Computed values

We ran rVV10 on neutral H at an interstitial site (H_i) in orthorhombic Zn4Se3Te [No. 25] (32-atom cell, μ_i = μ_i(pure element)) and found that its E_form is 1.82 eV. When Sc substituting for Bi (site 2 of 2) in GeBi4Te7 [P-3m1] (1 in 12) is calculated with rVV10 (remark: doubtful), the ΔE_sub is -2.12 eV.